Calculated properties

| compound | symmetry | system | theory | remark | result |
|---|---|---|---|---|---|
| protonolysis channel of the gas-phase RhCl3 + CH3CH(CH3)OH reaction leading to Rh(CH3CH(CH3)O)Cl2 + HCl | - | - | collision-limit rate theory on ωB97M-V//ωB97X-D3(BJ) | this method missed its lab check on rates; no saddle was found, and the real rate may be far lower; a ground state's spin is unsure | log10 of an upper bound on the rate constant in cm³ molecule⁻¹ s⁻¹ (100 °C, high-pressure limit) -12.5; log10 of an upper bound on the rate constant in cm³ molecule⁻¹ s⁻¹ (200 °C, high-pressure limit) -12.2; log10 of an upper bound on the rate constant in cm³ molecule⁻¹ s⁻¹ (300 °C, high-pressure limit) -12.0; log10 of an upper bound on the rate constant in cm³ molecule⁻¹ s⁻¹ (400 °C, high-pressure limit) -11.9 |
| gas-phase ligand exchange Cu(P(CH3)3)(acac) + Al(CH3)3 → Cu(P(CH3)3)(CH3) + Al(acac)(CH3)2 | - | acac: acetylacetonate | transition-state theory with Eckart tunneling on r²SCAN-D4//ωB97X-D3(BJ) | not checked against measurements; a far lower saddle may exist; overstated, as the saddle lies below the reactants | log10 of the rate constant in cm³ molecule⁻¹ s⁻¹ (100 °C, high-pressure limit) -13.0; log10 of the rate constant in cm³ molecule⁻¹ s⁻¹ (200 °C, high-pressure limit) -13.8; log10 of the rate constant in cm³ molecule⁻¹ s⁻¹ (300 °C, high-pressure limit) -14.2; log10 of the rate constant in cm³ molecule⁻¹ s⁻¹ (400 °C, high-pressure limit) -14.5 |
| vapor-phase conversion of PtH(CH3)(CO)2 and AlH3 into PtH2(CO)2 and AlH2(CH3) by exchange of ligands | - | - | r²SCAN-D4//ωB97X-D3(BJ) | not checked against measurements | reaction enthalpy at 298 K -53.7 kJ/mol |
| β-gallium(III) oxide | C2/m | Ga-site Sb, Ga sublattice position coordinated by 6 O atoms, mean separation 2.00 Å, total spin magnetization 0 μB (charge state +2), 1 μB (charge state +1) | DD-r²SCAN | one charge is never the lowest (negative U) | transition level above valence band (+2/+1) 4.63 eV; transition level below conduction band (+2/+1) 0.91 eV |
| amorphous indium gallium zinc oxide with an atomic ratio of In:Ga:Zn = 5:1:6 | - | O atom (bonded to 1 In, 1 Ga and 1 Zn; to 2 In, 1 Ga and 1 Zn without the defect; 3.69 Å from the defect) at interstitial H (charge -1; as a hydroxyl; nearest metals Zn at 2.6 Å, In at 2.7 Å, Ga at 2.8 Å, In at 2.9 Å and In at 2.9 Å) | HSE06 on r²SCAN geometries | such values missed their lab check; a learned potential made the glass; it may ionize in a larger cell; metals trap two of the electrons, and in HSE06 such forms are almost never as stable as charge +1 | quadrupole coupling C_Q of ¹⁷O 3.70 MHz |
| W cluster of 6 atoms on the Si(111) surface, each top Si site bearing a single CH3 | - | most stable cluster geometry obtained, surface reaction not included | HSE06+D3(BJ)//r²SCAN+rVV10 | the same calculation in r2SCAN+rVV10 missed its lab check; the intact adatom is only metastable; rests on an intact structure that is metastable against reacting with the surface; the program warned about an electronic state | binding energy per atom against isolated adatoms (positive if bound) 3.87 eV |
| α-quartz silica | - | K-C pair (K_i–C_Si), charge 0, spin 1/2, about C1 symmetry, nucleus: Si with 4 O at 1.60 to 1.62 Å, 2.86 Å from the atom with the most spin | DFT-HSE06 | the isotropic part lacks core polarization | principal ²⁹Si hyperfine value (smallest in size) -37.3 MHz; principal ²⁹Si hyperfine value (middle in size) -37.5 MHz; principal ²⁹Si hyperfine value (largest in size) -47.1 MHz |
| N replacing O near the interface of SiO2 on the polar GaN surfaces | - | amorphous SiO2 on GaN(0001) (Ga face), interface no. 1, 2.3 Å from the interface into the SiO2, site with 2 Si nearest neighbours | DFT-HSE06 | one site in one model; this method missed its lab check | vertical level above valence band of GaN (charge +1 to 0) 1.93 eV; relaxation energy after the vertical transition (charge +1 to 0) 1.62 eV; mass-weighted displacement ΔQ between the charge states (+1/0) 5.0 amu^½ Å |
| wurtzite AlN(0001) thin-film capacitor with its top and bottom Al(111) electrodes shorted together | - | 8 cation planes thick, fcc Al strained to fit the film, abrupt single-domain model, polarized from bottom to top, with one N vacancy in the layer of cation plane 3 from the bottom, one per 58 Å², neutral cell, planes counted from the interface that the polarization points away from | r²SCAN+rVV10 | not checked against measurements; an electrode reconstructed | out-of-plane polar cation-anion offset in cation plane 7 0.60 Å; out-of-plane polar cation-anion offset in cation plane 8 0.64 Å |
| bare bixbyite Y2O3(111) | - | ligand transfer O* + COF2 → O-COF* + F*, which hands F to a top Y atom (originally bonded to 5 O), 1.94 nm² cell | transition-state theory on RPBE//r²SCAN+rVV10 | not checked against measurements; a higher saddle may lie on the way; the saddle covers only a later part of the step | log10 of the rate constant of crossing the barrier in s⁻¹ (from the adsorbed state, 150 °C) 6.9; log10 of the rate constant of crossing the barrier in s⁻¹ (from the adsorbed state, 250 °C) 8.2; log10 of the rate constant of crossing the barrier in s⁻¹ (from the adsorbed state, 350 °C) 9.1 |
| Ge(100)-(2×1):H,SH (one of each per dimer, SH at the same end of every dimer in a row) | - | band of the Si-S stretch of S bonded to Ge and Si (one mode per cell) at the reacting site after the step S-H* + SiMe3(NMe2) → S-SiMe3* + HNMe2, cell covering 1.3 square nanometres | rev-vdW-DF2 | the product may have lower forms | mean length of the stretching bonds 2.187 Å |
| amorphous gallium-zinc oxide (1:5 Ga:Zn) | - | Ga atom (bonded to 4 O; 3.11 Å from the defect) at an O vacancy with one H 2.3 Å away (charge -1; as H on metal; the missing O was bonded to 1 Ga and 3 Zn; the metals nearest to the vacant site are Zn at 1.3 Å, Ga at 1.5 Å, Zn at 2.0 Å, Zn at 2.4 Å and Zn at 3.5 Å) | HSE06 on r²SCAN geometries | such values missed their lab check; a learned potential made the glass; metals trap two of the electrons, and in HSE06 such forms are almost never as stable as charge +1 | quadrupole coupling C_Q of ⁷¹Ga -18.2 MHz |
| gaseous BMe3(OMe2) | - | name: (dimethyl ether)trimethylboron | binary-encounter-Bethe (BEB) theory on Hartree-Fock orbitals with an ωB97M-V threshold | not checked against measurements | total electron-impact ionization cross section at 10 eV 0.0697 Å²; total electron-impact ionization cross section at 12 eV 0.636 Å²; total electron-impact ionization cross section at 15 eV 2.03 Å²; total electron-impact ionization cross section at 20 eV 6.05 Å²; total electron-impact ionization cross section at 30 eV 12.2 Å²; total electron-impact ionization cross section at 50 eV 17.3 Å² |
| amorphous indium gallium zinc oxide with an atomic ratio of In:Ga:Zn = 2:3:1 | - | O atom (of a hydroxyl; neighbours Ga at 1.91 Å (which has 5 O), In at 2.37 Å (6 O); H at 0.974 Å; 0.97 Å from the defect) at interstitial H (charge +1; as a hydroxyl; nearest metals Ga at 2.3 Å, Ga at 2.6 Å, In at 2.6 Å, In at 3.0 Å and Ga at 3.0 Å) | LAK on r²SCAN geometries | such values missed their lab check; a learned potential made the glass; the sign means little, as η is near 1 | quadrupole coupling C_Q of ¹⁷O 6.15 MHz; field-gradient asymmetry η 0.97 |
| ZnInGaO4 (indium gallium zinc oxide) | R3m | Zn-site Ce, ordered approximant, +2 charged defect, excl. free-carrier scattering, directional avg. | HSE06 (partly with r²SCAN force constants) + T-matrix and Boltzmann transport | the same calculation in r2SCAN missed its lab check on dopants that give free carriers; the defect's scattering is probably a little low; the real, disordered material conducts heat much less well | lattice thermal conductivity at 300 K (1e17 defects/cm³) 24.6 W/(m K); lattice thermal conductivity at 300 K (1e18 defects/cm³) 24.3 W/(m K); lattice thermal conductivity at 300 K (1e19 defects/cm³) 22.0 W/(m K); lattice thermal conductivity at 300 K (1e20 defects/cm³) 15.1 W/(m K); lattice thermal conductivity at 300 K (1e21 defects/cm³) 6.91 W/(m K) |
| amorphous gallium-zinc oxide (1:1 Ga:Zn) | - | O atom (bonded to 2 Ga and 2 Zn; 2.76 Å from the defect) at an O vacancy (charge +2; the missing O was bonded to 2 Ga and 1 Zn; nearest metals Ga at 1.7 Å, Ga at 2.0 Å, Zn at 2.3 Å, Ga at 2.6 Å and Ga at 2.7 Å) | LAK on r²SCAN geometries | such values missed their lab check; a learned potential made the glass | quadrupole coupling C_Q of ¹⁷O 2.08 MHz |
| tetragonal P4mm KNbO3(001) slab between two Ni-terminated NiAl(001) contacts held at the same potential | - | 16 cation planes thick, ending in NbO2 below and KO above, CsCl-type NiAl strained to fit the film, abrupt single-domain model, polarized toward the top interface, reached by spontaneous reversal from the opposite polarity | spin-polarized r²SCAN+rVV10 on geometries relaxed without spin | the same calculation in HSE06 missed its lab check; sensitive to the k-mesh; carriers spilled into the film in r2SCAN+rVV10, so barriers and fields reflect a pinned band edge, not the interface | electron barrier (interface that the polarization points away from) 0.02 eV; electron barrier (interface that the polarization points toward) -0.14 eV; hole barrier (interface that the polarization points away from) 1.96 eV; hole barrier (interface that the polarization points toward) 2.12 eV |
| gas-phase conversion of Sn(CH3)F3 to SnF4 via protonolysis by HF with release of CH4 | - | - | ωB97X-D3(BJ) | - | Sn-C distance (reacting bond in the first reactant) 2.09 Å; Sn-C Mayer bond order (reacting bond in the first reactant) 1.09; Hirshfeld charge on the Sn in the first reactant 0.82 e; H-F distance (reacting bond in the second reactant) 0.93 Å; H-F Mayer bond order (reacting bond in the second reactant) 0.97 |
| clean In0.5Ga0.5As(110) | - | O atom (bonded to Ru, and to 2 In of the surface) of intact adsorbed RuO4, θ = 0.69 nm⁻² | HSE06 ΔSCF on r²SCAN+rVV10 geometries | its lab check passed, but had no case like this; the alloy is an ordered stand-in; a bond of the surface opens; less sure, as electrons probably drifted into a level that the hole pulls down | core-level O 1s binding energy (from the vacuum level of the adsorbate-free surface, calibrated to one measured line) 534.73 eV |
| cyclo[CH(SiCl3)CHCHCHCH] adsorbed on Si/Ti-terminated Ti5Si3(0001) | - | - | rev-vdW-DF2 | this method missed its lab check on binding energies; the program warned about an electronic state | harmonic free energy of adsorption at 10 Pa (200 °C) -0.87 eV; harmonic free energy of adsorption at 10 Pa (300 °C) -0.57 eV; harmonic free energy of adsorption at 10 Pa (400 °C) -0.27 eV |
| gaseous InCl3(CO) | - | name: carbonyltrichloroindium | binary-encounter-Bethe (BEB) theory on G0W0 levels//ωB97X-D3(BJ) | not checked against measurements | total electron-impact ionization cross section at 100 eV 16.1 Å²; total electron-impact ionization cross section at 200 eV 13.0 Å²; total electron-impact ionization cross section at 500 eV 7.79 Å²; total electron-impact ionization cross section at 1000 eV 4.78 Å² |
| (100)-oriented Si0.5Ge0.5 in the 2×1 dimer reconstruction with one chemisorbed Cl at every dimer atom | - | Al atom (in C4H10AlO; bonded to O and C, and to Cl of the surface) of reacted AlMe2(OiPr) (split into C4H10AlClO (with Cl from the slab, with no bond to the surface) and CH3 (on Ge)), θ = 0.82 nm⁻² | r²SCAN ΔSCF on r²SCAN+rVV10 geometries | its lab check passed, but had no case like this; one random arrangement of the alloy; its calibration, in a metal, may not carry over; other products may be lower | core-level Al 2p3/2 binding energy (from the vacuum level of the adsorbate-free surface, calibrated to one measured line) 79.65 eV |
| α-aluminum oxide | - | Al-site C, total spin moment of 1 μB in the +2 charge state and 0 μB in the +1 charge state | DD-r²SCAN | from an extrapolated curve; such barriers missed their lab check, and real ones can be far lower | classical capture barrier from the configuration-coordinate curves (hole capture at charge +1) 0.00 eV |
| Zn2SiO4 with an amorphous structure | - | reaction Zn-O + CH3OH → Zn-OCH3 + H-O of one molecule with one Zn-O bond, for one 3.34 Å bond chosen for a low-energy transition state, attacked Zn bonded to 3 O, leaving O bonded to 1 Si and 2 Zn at 65°, 113° and 139° to that bond | r²SCAN+rVV10 | a learned potential made the glass; the molecule splits at another bond first; the attacked bond doesn't fully break | theoretical gap of the cell at Γ (in the product) 2.81 eV |
| gaseous Sb(CF3)3 | - | name: tris(trifluoromethyl)antimony | binary-encounter-Bethe (BEB) theory on Hartree-Fock orbitals with an ωB97M-V threshold | this method missed its lab check | peak total electron-impact ionization cross section 15.2 Å² |
| wurtzite GaN | P63mc | B on Ga's site next to Ca on Ga's site, charge 0, spin 1/2, about Cs symmetry, nucleus: B with 3 N at 1.45 to 1.54 Å, part of the defect, 2.9 Å from the atom with the most spin | DFT-HSE06 | in a test radical the isotropic part was over 25% off the all-electron value | principal ¹¹B hyperfine value (smallest in size) -0.66 MHz; principal ¹¹B hyperfine value (middle in size) -0.79 MHz; principal ¹¹B hyperfine value (largest in size) 1.15 MHz; core-polarization part of the isotropic ¹¹B hyperfine coupling 0.66 MHz |
| β-Si3N4(0001) surface terminated with 6.0 NH2 and 6.0 NH per nm² | - | band of the Hf-N stretch of NH2 bonded to Hf (mixed with the motion of the slab's own bonds; the higher in wavenumber of 2 such; one mode per cell) at the reacting site before the step N-HfCl(NH2)2* + NH3 → N-Hf(NH2)3* + HCl (earlier: HfCl4 binds at N-H and loses Cl as HCl, then NH3 replaces the grafted group's Cl with NH2, releasing HCl (twice)), cell covering 1.5 square nanometres | DFT-PBEsol | not checked against measurements; less sure, as it couples to atoms that were held | infrared intensity (per cell, field normal to the surface) 8.1 km/mol |
| amorphous indium-zinc oxide (2:1 In:Zn) | - | Zn atom (bonded to 5 O at 1.98 to 2.40 Å), melt-quench model no. 4, without defects | LAK on r²SCAN geometries | such values missed their lab check; a learned potential made the glass | quadrupole coupling C_Q of ⁶⁷Zn -17.1 MHz |
| ordered Hf0.5Zr0.5O2 | Pc | Ta-Al pair (Ta_Hf–Al_Zr), polar orthorhombic phase, Hf and Zr in alternate (001) planes, charge +1, spin 1/2, about C1 symmetry, nucleus: Hf with 7 O at 2.01 to 2.32 Å, 2.32 Å from the atom with the most spin | r²SCAN on HSE06 geometries | hardly checked against measurements for such a metal; a lower, rearranged state exists; the isotropic part lacks core polarization | isotropic ¹⁷⁷Hf hyperfine coupling a -10.7 MHz; axial ¹⁷⁷Hf hyperfine coupling b (A∥ = a + 2b) -0.18 MHz |
| amorphous La2Si2O7 with one added Ag atom | - | charge state q = +1, arithmetic mean over cells | DFT-r2SCAN | not checked against measurements; a learned potential made the glass | barrier to migrate 10 Å from its lowest site 1.76 eV |
| amorphous In-Ga-Zn oxide (In:Ga:Zn = 3:1:1) | - | In atom (bonded to 6 O; 2.71 Å from the defect) at an O vacancy holding two H (charge +2; as one H on metal and a hydroxyl; the missing O was bonded to 4 In; nearest metals In at 2.1 Å, In at 2.5 Å, In at 2.6 Å, In at 3.1 Å and In at 3.7 Å) | DFT-r2SCAN | such values missed their lab check, which had only other elements; a learned potential made the glass; the sign means little, as η is near 1 | quadrupole coupling C_Q of ¹¹⁵In 216 MHz; field-gradient asymmetry η 0.95 |
| amorphous gallium-zinc oxide (1:2 Ga:Zn) | - | Zn atom (bonded to 4 O; 3.26 Å from the defect) at an O vacancy holding two H (charge 0; as two H on metals; the missing O was bonded to 1 Ga and 3 Zn; nearest metals Ga at 1.8 Å, Zn at 2.1 Å, Zn at 2.2 Å, Zn at 3.1 Å and Zn at 3.2 Å) | LAK on r²SCAN geometries | such values missed their lab check; a learned potential made the glass; includes a lasting rearrangement of the glass | quadrupole coupling C_Q of ⁶⁷Zn 24.1 MHz |